one-shot HSE06 on r2SCAN+rVV10 orbitals and geometries gives a freestanding ZrO$_2$ membrane with (011) faces and 8 cation layers, derived from the polar oIII polymorph (Pca2_1) (c as the polar axis, O exchanged for F on the negative surface and F⁻ adsorbed on the positive surface, 1 of each per 1×2 cell of area 76 Å²) (remark: not checked against measurements; includes the effect of the field from its faces' net charge; it may have no barrier to the lower form; only metastable) a surface excess energy per unit area, averaged over the top and bottom surfaces and referenced to the crystal and free HF and H$_2$O at 0 K of 1.135 J m-2 and an excess energy over the bulk monoclinic (P21/c) polymorph and free HF and H$_2$O molecules at 0 K of 397.5 meV per cation.
r2SCAN on r2SCAN+rVV10 geometries gives a free-standing rhombohedral (R3) HfO$_2$(111) slab with 5 cation layers (indexed on a 5.1 × 5.1 × 5.1 Å cell, with 2 H2O taken up on each face per 44 Å² cell, faces named by its polarization as cut) (remark: not checked against measurements; the film left that phase as it relaxed, and what it became depends on the search) a surface excess energy per unit area relative to the parent crystal and gaseous H$_2$O at 0 K, averaged over both sides of -0.012 J m-2 and an energy with respect to the bulk monoclinic (P21/c) phase and isolated H$_2$O at 0 K of 200.3 meV per cation.
HSE06 on r2SCAN+rVV10 geometries gives a t-Hf$_{0.5}$Zr$_{0.5}$O$_2$ (101) slab in vacuum (P42/nmc, 3 cation layers) (4 O replaced (2 F for each) per 45 Å² surface cell per side, layer-by-layer Hf/Zr ordering, indices of the 3.6 × 3.6 × 5.2 Å bulk cell) (remark: not checked against measurements; the film left that phase as it relaxed, and what it became depends on the search; the phase may yet survive in DFT) a surface excess energy per unit area, averaged over the top and bottom surfaces and referenced to the crystal and free HF and H$_2$O at 0 K of -0.904 J m-2, an excess energy over the bulk monoclinic (P21/c) polymorph and free HF and H$_2$O molecules at 0 K of -299.3 meV per cation, a formation energy of the F-substituted slab from the clean slab and HF with loss of H$_2$O, per O replaced by 2 F (negative if favourable) of -1.458 eV and a size of the vacuum-level shift from one face to the other of 0.97 eV.